[r²SCAN+rVV10 with HSE06 band edges] Mo0.5W0.5S2 on HfS2 (remark: this method failed a lab check: barrier for holes): hole barrier from HfS2 into Mo0.5W0.5S2 = -0.798 eV
[r²SCAN+rVV10 with HSE06 band edges] ZrSe2/HfNBr heterobilayer (remark: this method failed a lab check: barrier for holes): hole barrier from HfNBr into ZrSe2 = -0.999 eV
[r²SCAN+rVV10 with HSE06 band edges] PtSeS/PtTeS heterobilayer (remark: this method failed a lab check: barrier for holes): hole barrier from PtTeS into PtSeS = 0.286 eV
[r²SCAN+rVV10 with HSE06 band edges] phosphorene on HfS2 (remark: this method failed a lab check: barrier for holes): hole barrier from HfS2 into phosphorene = -1.401 eV
[r²SCAN+rVV10 with HSE06 band edges] WTeSe/PtSTe heterobilayer (remark: this method failed a lab check: barrier for holes): hole barrier from PtSTe into WTeSe = 0.371 eV
[r²SCAN+rVV10 with HSE06 band edges] Bi2Se3/WS2 heterobilayer (remark: this method failed a lab check: barrier for holes): hole barrier from WS2 into Bi2Se3 = 0.434 eV
[r²SCAN+rVV10 with HSE06 band edges] W0.25Mo0.75Te2/PtTeS heterobilayer (remark: unreliable, as it has next to no gap; this method failed a lab check: barrier for holes): hole barrier from PtTeS into W0.25Mo0.75Te2 = -0.988 eV
[r²SCAN+rVV10 with HSE06 band edges] BiOBr on MoTe2 (remark: this method failed a lab check: barrier for holes): hole barrier from MoTe2 into BiOBr = 2.841 eV
[r²SCAN+rVV10 with HSE06 band edges] WS2/WSeTe heterobilayer (remark: this method failed a lab check: barrier for holes): hole barrier from WSeTe into WS2 = 1.144 eV
[r²SCAN+rVV10 with HSE06 band edges] MoSeTe/MoSi2N4 heterobilayer (remark: this method failed a lab check: barrier for holes): hole barrier from MoSi2N4 into MoSeTe = -1.033 eV
[r²SCAN+rVV10 with HSE06 band edges] ZrSe3/InSe heterobilayer (remark: this method failed a lab check: barrier for holes): hole barrier from InSe into ZrSe3 = -0.688 eV
[r²SCAN+rVV10 with HSE06 band edges] Sb2Te2Se/HfS2 heterobilayer (remark: this method failed a lab check: barrier for holes): hole barrier from HfS2 into Sb2Te2Se = -1.546 eV
[r²SCAN+rVV10 with HSE06 band edges] WS2/WSi2N4 heterobilayer (remark: this method failed a lab check: barrier for holes): hole barrier from WSi2N4 into WS2 = 0.163 eV
[r²SCAN+rVV10 with HSE06 band edges] PtSeS/BiOBr heterobilayer (remark: this method failed a lab check: barrier for holes): hole barrier from BiOBr into PtSeS = -1.192 eV
[r²SCAN+rVV10 with HSE06 band edges] WSTe/W0.75Mo0.25Se2 heterobilayer (remark: this method failed a lab check: barrier for holes): hole barrier from W0.75Mo0.25Se2 into WSTe = -0.651 eV
[r²SCAN+rVV10 with HSE06 band edges] MoSeTe/WSSe heterobilayer (remark: this method failed a lab check: barrier for holes): hole barrier from WSSe into MoSeTe = -0.202 eV
[r²SCAN+rVV10 with HSE06 band edges] PtSe2/GaTe heterobilayer (remark: this method failed a lab check: barrier for holes): hole barrier from GaTe into PtSe2 = 0.144 eV
[r²SCAN+rVV10 with HSE06 band edges] ZrNCl/MoS2 heterobilayer (remark: this method failed a lab check: barrier for holes): hole barrier from MoS2 into ZrNCl = 1.168 eV
[r²SCAN+rVV10 with HSE06 band edges] HfS2/TeO2 heterobilayer (remark: this method failed a lab check: barrier for holes): hole barrier from TeO2 into HfS2 = 0.277 eV
[r²SCAN+rVV10 with HSE06 band edges] PtTeS/ZrS2 heterobilayer (remark: this method failed a lab check: barrier for holes): hole barrier from ZrS2 into PtTeS = -0.494 eV
[r²SCAN+rVV10 with HSE06 band edges] PbFI/WSe2 heterobilayer (remark: this method failed a lab check: barrier for holes): hole barrier from WSe2 into PbFI = 1.719 eV
[r²SCAN+rVV10 with HSE06 band edges] MoSeS on ZrSe2 (remark: this method failed a lab check: barrier for holes): hole barrier from ZrSe2 into MoSeS = 0.319 eV
[r²SCAN+rVV10 with HSE06 band edges] WSTe/W0.5Mo0.5S2 heterobilayer (remark: this method failed a lab check: barrier for holes): hole barrier from W0.5Mo0.5S2 into WSTe = -1.389 eV
[r²SCAN+rVV10 with HSE06 band edges] SiH on Bi2Se3 (remark: this method failed a lab check: barrier for holes): hole barrier from Bi2Se3 into SiH = -0.771 eV
[r²SCAN+rVV10 with HSE06 band edges] GaTe/BiOBr heterobilayer (remark: this method failed a lab check: barrier for holes): hole barrier from BiOBr into GaTe = -2.289 eV
[r²SCAN+rVV10 with HSE06 band edges] WSeS/WSe2 heterobilayer (remark: this method failed a lab check: barrier for holes): hole barrier from WSe2 into WSeS = 0.643 eV
[r²SCAN+rVV10 with HSE06 band edges] W0.75Mo0.25S2/HfSeS heterobilayer (remark: this method failed a lab check: barrier for holes): hole barrier from HfSeS into W0.75Mo0.25S2 = -0.156 eV
[r²SCAN+rVV10 with HSE06 band edges] WSeS/MoS2 heterobilayer (remark: this method failed a lab check: barrier for holes): hole barrier from MoS2 into WSeS = -0.330 eV
[r²SCAN+rVV10 with HSE06 band edges] PtSeTe/MoSeTe heterobilayer (remark: this method failed a lab check: barrier for holes): hole barrier from MoSeTe into PtSeTe = -0.252 eV
[r²SCAN+rVV10 with HSE06 band edges] SnS2/TiNBr heterobilayer (remark: this method failed a lab check: barrier for holes): hole barrier from TiNBr into SnS2 = 0.437 eV
[r²SCAN+rVV10 with HSE06 band edges] WSTe/HfNBr heterobilayer (remark: this method failed a lab check: barrier for holes): hole barrier from HfNBr into WSTe = -2.425 eV
[r²SCAN+rVV10 with HSE06 band edges] HfSeS/GeSe heterobilayer (remark: this method failed a lab check: barrier for holes): hole barrier from GeSe into HfSeS = 0.998 eV